Calculated properties

With PBE, we obtain for a neutral O vacancy (next to 4 Ga) in ScInGa2O6 in P3m1 (30-atom cell, from the pure elements) (remark: doubtful: it includes the strain energy of another functional's geometry) a defect formation enthalpy ΔH_f of 4.43 eV.
Calculations on a neutral vacant Sn site (site 5 of 5) in SiSn in Cm (30-atom simulation cell, Sn-rich chemical potentials) with r2SCAN+rVV10 (remark: doubtful: it includes the strain energy of another functional's geometry) yield a defect formation enthalpy ΔH_f of 0.22 eV.
With r2SCAN, we obtain for neutral Te on the Ge site (site 4 of 4) in Ge4STe3 in Pm (32-atom supercell, referenced to the pure elements) a defect formation enthalpy ΔH_f of 1.07 eV.
Calculations on a neutral vacant Ga site (next to 6 La and 3 Mg) in MgLaGa in P31m (27-atom supercell, referenced to the pure elements) with vdW-DF2 (remark: doubtful: it includes the strain energy of another functional's geometry) yield a defect formation enthalpy ΔH_f of 1.92 eV.
Calculations on a neutral vacant W site in TaWTe4 in P-6m2 (24-atom supercell, referenced to the pure elements) with rev-vdW-DF2 yield a defect formation enthalpy ΔH_f of 2.24 eV.
With revPBE, we obtain for a neutral vacant Al site (site 1 of 2) in InAl2BP4 in P3m1 (32-atom supercell, referenced to the pure elements) (remark: doubtful: it includes the strain energy of another functional's geometry) a defect formation enthalpy ΔH_f of 3.47 eV.
With AM05, we obtain for a neutral vacant O site (site 4 of 4) in Re3MoO12 in P4/mmm (32-atom supercell, referenced to the pure elements) (remark: doubtful: it includes the strain energy of another functional's geometry) a defect formation enthalpy ΔH_f of 3.77 eV.
With MACE-MPA-0 (machine-learned potential), we obtain for a neutral vacant O site (next to 1 Cd and 3 Zn) in CdZn2O3 in P63mc (36-atom supercell, referenced to the pure elements) a defect formation enthalpy ΔH_f of 3.80 eV.
Calculations on a neutral vacant W site in WMoSe3Te in P3m1 (24-atom supercell, referenced to the pure elements) with WC (remark: doubtful: it includes the strain energy of another functional's geometry) yield a defect formation enthalpy ΔH_f of 4.80 eV.
With r2SCAN, we obtain for neutral Se on the S site (site 2 of 2) in Cd2SSe in P3m1 (32-atom supercell, referenced to the pure elements) a defect formation enthalpy ΔH_f of 0.09 eV.
Calculations on a neutral vacant O site (site 1 of 2) in Al3GaO6 in R3 (40-atom supercell, referenced to the pure elements) with PBE yield a defect formation enthalpy ΔH_f of 5.29 eV.
With PBEsol, we obtain for neutral Ni on the S site in millerite (nickel(II) sulfide) (30-atom simulation cell, Ni-rich chemical potentials) a defect formation enthalpy ΔH_f of 1.34 eV.
Calculations on a neutral Mg-on-Ge antisite in Mg2TiGeO6 in R3 (40-atom cell, from the pure elements) with MACE-MPA-0 (machine-learned potential) yield a defect formation enthalpy ΔH_f of 0.95 eV.
Calculations on a neutral Al vacancy (6-fold site) in AgAl5S8 in F-43m (28-atom cell, from the pure elements) with r2SCAN+D3(BJ) (remark: doubtful: it includes the strain energy of another functional's geometry) yield a defect formation enthalpy ΔH_f of 5.75 eV.
Calculations on a neutral vacant Cu site in AlCu2InO4 in P-3m1 (32-atom supercell, referenced to the pure elements) with SevenNet-l3i5+D3(BJ) (machine-learned potential) yield a defect formation enthalpy ΔH_f of 0.96 eV.
Calculations on a neutral single vacancy in hexagonal diamond silicon in P63/mmc (36-atom supercell, referenced to the pure elements) with GFN1-xTB (tight binding) yield a defect formation enthalpy ΔH_f of 2.71 eV. Measurements on Si (Fd-3m) find a vacancy formation energy of 3.6 eV (error 0.5 eV).
With SevenNet-0 (machine-learned potential), we obtain for neutral Ge on the Mg site (site 2 of 2) in Mg2GeSiN4 in Pc (32-atom supercell, referenced to the pure elements) a defect formation enthalpy ΔH_f of 3.45 eV.
Calculations on a neutral O interstitial in rutile GeO2 in P42/mnm (under -2% of biaxial strain in the (001) plane, 24-atom cell, Ge-rich) with PET-OMat-S (machine-learned potential) yield a defect formation enthalpy ΔH_f of 6.35 eV.
With PBEsol, we obtain for a neutral vacant Si site (site 2 of 2) in HfTi7Si8 in Fmmm (32-atom supercell, referenced to the pure elements) (remark: doubtful) a defect formation enthalpy ΔH_f of 2.17 eV.
Calculations on neutral H in an interstitial position in trigonal selenium in P3221 (27-atom supercell, referenced to the pure elements) with PBE+D3(BJ) yield a defect formation enthalpy ΔH_f of 1.02 eV.
With r2SCAN+rVV10, we obtain for neutral Ga on the Sc site (site 2 of 4) in GaSc2N3 in P3m1 (36-atom supercell, referenced to the pure elements) (remark: doubtful: it includes the strain energy of another functional's geometry) a defect formation enthalpy ΔH_f of 2.96 eV.
Calculations on a neutral vacant N site (next to 1 Hf and 3 Zr) in HfZrN2I2 in R3m (24-atom supercell, referenced to the pure elements) with PBE+D3(BJ) (remark: doubtful) yield a defect formation enthalpy ΔH_f of 3.36 eV.
With PBE, we obtain for a neutral vacant Mn site (site 1 of 2) in MgMn3Te4 in P-4m2 (32-atom supercell, referenced to the pure elements) (remark: doubtful: it includes the strain energy of another functional's geometry) a defect formation enthalpy ΔH_f of 1.12 eV.
Calculations on a neutral O vacancy (site 2 of 4) in SnSiO4 in P21 (24-atom cell, from the pure elements) with SevenNet-0 (machine-learned potential) yield a defect formation enthalpy ΔH_f of 3.85 eV.
With PBEsol, we obtain for a neutral vacant Se site (site 1 of 2) in Zn3S2Se in P3m1 (36-atom supercell, referenced to the pure elements) a defect formation enthalpy ΔH_f of 3.20 eV.
Calculations on a neutral vacant Ta site in Na3TaS4 (sodium tetrathiotantalate) in P-43m (32-atom supercell, referenced to the pure elements) with PET-OMat-S (machine-learned potential) yield a defect formation enthalpy ΔH_f of 9.28 eV.
Calculations on a neutral W vacancy in Rb2WCl6 in Fm-3m (36-atom cell, from the pure elements) with LDA (remark: doubtful: it includes the strain energy of another functional's geometry) yield a defect formation enthalpy ΔH_f of 2.39 eV.
Calculations on neutral P on the Te site in a sheet of FePTe3 (30-atom supercell, referenced to the pure elements) with PBEsol (remark: doubtful: it includes the strain energy of another functional's geometry) yield a defect formation enthalpy ΔH_f of -0.34 eV.
Calculations on a neutral vacant W site (site 1 of 2) in W3MoSi8 in P2/m (24-atom supercell, referenced to the pure elements) with PBEsol yield a defect formation enthalpy ΔH_f of 3.34 eV.
Calculations on neutral Zr on the Hf site in HfZrTiN3 in P3m1 (24-atom supercell, referenced to the pure elements) with PET-OMAD-S (machine-learned potential) yield a defect formation enthalpy ΔH_f of 0.02 eV.
Calculations on a neutral O vacancy (site 1 of 3) in Li3AsO4 in Pmn21 (32-atom cell, from the pure elements) with MACE-MPA-0+D3(BJ) (machine-learned potential) yield a defect formation enthalpy ΔH_f of 3.62 eV.
Calculations on a neutral vacant Ti site in TiIrO4 in Cmmm (24-atom supercell, referenced to the pure elements) with PBEsol (remark: doubtful: it includes the strain energy of another functional's geometry) yield a defect formation enthalpy ΔH_f of 9.42 eV.